{"formula": "WSi2C3", "sg": "P3m1", "case": "N substituting for C (next to 4 Si), 1 in 12", "xc": "AM05", "N(E) within ~0.4 eV of EF [states/eV per atom]": 0.353}
{"formula": "SrCaCuGe2Si", "sg": "Fmmm, no. 69", "case": "neutral germanium interstitial (Ge_i), 24 atoms/cell", "xc": "DFT-r2SCAN", "N(E) within ~0.4 eV of EF [states/eV per atom]": 0.248}
{"formula": "Cr2MoVN4", "sg": "P-6m2, no. 187", "case": "aluminum dopant on a chromium site (Al_Cr), 12.5% Al substitution", "xc": "r2SCAN+rVV10", "remark": "doubtful: the run may have ended in a false, metastable or unconverged electronic or spin state", "spin polarization around the Fermi energy [%]": -21.22, "largest atomic spin magnetic moment [μB]": 2.382}
{"formula": "ZrPd6Bi", "sg": "P4/mmm, no. 123", "case": "cadmium dopant on a bismuth site (Cd_Bi), site fraction 1/4", "xc": "DFT-r2SCAN", "a [Å]": 4.031, "length of lattice vector c [Å]": 8.090, "doped-site bond distance d_avg, averaged over the 12 nearest neighbours [Å]": 2.866, "change in average atomic volume [%]": -1.245}
{"formula": "Ti5Nb5Mo2", "sg": "C2/m, no. 12", "case": "neutral titanium vacancy (V_Ti) (next to 3 Mo, 8 Nb and 3 Ti), pure-element reservoirs, 36-atom supercell", "xc": "SevenNet-l3i5 (machine-learned potential)", "defect formation enthalpy ΔHf [eV]": 1.87}
{"formula": "Sr3Mg2In9", "sg": "C2/m, no. 12", "case": "silver dopant on an indium site (Ag_In) (8-fold site), site fraction 1/18", "xc": "SG4", "substitution energy [eV]": -0.11}
{"formula": "lisiguangite (CuPtBiS3)", "case": "(001) slab, thickness t = 18.7 Å", "xc": "DFT-HSE06", "calculated VBM–CBM gap [eV]": 1.56}
{"formula": "Cd5HgO6", "sg": "C2/m, no. 12", "xc": "optPBE-vdW", "remark": "doubtful", "N(E) within ~0.4 eV of EF [states/eV per atom]": 0.290}
{"formula": "Li2O", "sg": "Pnma", "case": "(010) surface, 9.3 Å film", "xc": "DFT-HSE06", "calculated Eg^dir [eV]": 3.768}
{"formula": "Y2Sc3InN6", "sg": "Pmm2", "xc": "vdW-DF3-opt1", "calculated largest energy gap near the Fermi level [eV]": 0.421, "calculated electronic gap between occupied and empty levels [eV]": 0.421}
{"formula": "BaAl2S2Se2", "sg": "Cccm", "case": "P substituting for S, 1 in 8", "xc": "r2SCAN+D4", "substitution energy [eV]": 3.13}
{"formula": "RbK3Na2As2", "sg": "P3m1, no. 156", "case": "(11-20) slab, thickness t = 8.0 Å", "xc": "HLE16", "conduction band minimum below the vacuum level [eV]": 2.02}
{"formula": "LiZn2GaSe4", "sg": "I-42m, no. 121", "case": "neutral gallium-on-lithium antisite defect (Ga_Li), 40 atoms/cell", "xc": "DFT-r2SCAN", "calculated largest energy gap near the Fermi level [eV]": 1.512, "calculated electronic gap between occupied and empty levels [eV]": 0.628}
{"formula": "Ca2Ir4ZnGa3", "sg": "P-4m2, no. 115", "case": "neutral hydrogen in an interstitial position (H_i), 40 atoms/cell", "xc": "r2SCAN+D3(BJ)", "N(E) within ~0.4 eV of EF [states/eV per atom]": 0.354}
{"formula": "V3PO7", "sg": "R3m, no. 160", "xc": "SevenNet-l3i5 (machine-learned potential)", "remark": "without LO-TO splitting", "maximum zone-center phonon frequency (no LO-TO splitting) [cm-1]": 986}
{"formula": "Au2GaSb", "sg": "I-42d, no. 122", "case": "(110) slab, thickness t = 6.4 Å", "xc": "DFT-PBEsol", "N(E) within ~0.2 eV of EF [states/eV per atom]": 0.364}
{"formula": "Ag7Cu3", "sg": "P4/mmm, no. 123", "xc": "DFT-r2SCAN", "N(E) within ~0.2 eV of EF [states/eV per atom]": 0.264}
{"formula": "Sr2PbO4-type Cd2SnO4", "case": "neutral oxygen vacancy (V_O) (5-fold site), pure-element reservoirs, 28-atom supercell", "xc": "SevenNet-0 (machine-learned potential)", "defect formation enthalpy ΔHf [eV]": 3.47}
{"formula": "chalcopyrite ZnSnP2", "sg": "I-42d", "xc": "DFT-r2SCAN", "calculated largest energy gap near the Fermi level [eV]": 1.252, "calculated electronic gap between occupied and empty levels [eV]": 1.252, "experiment": "band gap = 1.66 eV"}
{"formula": "Ru4Rh5", "sg": "I4/mmm, no. 139", "xc": "DFT-PBEsol", "bulk elastic modulus [GPa]": 315}
{"formula": "NiPt2AgCu4", "sg": "Pmm2, no. 25", "xc": "DFT-PBEsol", "formation enthalpy [eV per atom]": -0.02}
{"formula": "TiMo2GaC2", "sg": "P63/mmc", "xc": "DFT-HSE06", "N(E) within ~0.4 eV of EF [states/eV per atom]": 0.329}
{"formula": "La2YNi", "sg": "Pnma, no. 62", "case": "(110) slab, thickness t = 8.6 Å", "xc": "DFT (LDA)", "remark": "doubtful: it includes the strain energy of another functional's geometry", "γ_surf [J/m²]": 1.06}
{"formula": "Al3Ga2N3As2", "sg": "C2", "xc": "PBE0", "calculated VBM–CBM gap [eV]": 2.69}